DFT results

Calculations on a (10-10)-oriented Sc3Ga4Ge2 surface (space group P-62m, No. 189) (17.8 Å film) with PBEsol yield a work function of 3.62 eV.
Calculations on a (100)-oriented LaZnAl surface (space group Imm2, No. 44) (4.6 Å film) with r2SCAN yield a work function of 3.48 eV.